| Compound | Space group | System | Theory | Remark | E_surf [J/m²] |
|---|---|---|---|---|---|
| Mo-Ir-Al compound MoIrAl | Imma | (100) surface plane, film thickness 13.7 Å | optB86b-vdW | doubtful: it includes the strain energy of another functional's geometry | 2.02 |
| Au-Ag-In compound Au₂AgIn | I4̄m2 | (100) surface plane, film thickness 10.2 Å | r2SCAN | - | 0.92 |
| Ba-Au-Ag compound Ba₃AuAg₃ | C2/m | (100) surface plane, film thickness 11.2 Å | r2SCAN | - | 0.48 |
| hafnium titanium germanide (HfTiGe₄) | Amm2 | (010) surface plane, film thickness 5.6 Å | AM05 | doubtful: it includes the strain energy of another functional's geometry | 1.84 |
| strontium nickel silicide (SrNi₂Si₂) | I4/mmm | (101) surface plane, film thickness 11.2 Å | HISS | doubtful: it includes the strain energy of another functional's geometry | 1.12 |
| Sc₂SeTe (112̄0) surface | P6₃/mmc | film thickness 5.8 Å | r2SCAN | - | 0.85 |
| Pd-Au-Al compound Pd₂Au₆Al | C2/m | (110) surface plane, film thickness 11.6 Å | PBEsol | - | 1.41 |
| CoNi3 | R-3m | (11-20) surface, 6.1 Å film | MACE-MPA-0 (machine-learned potential) | - | 2.80 |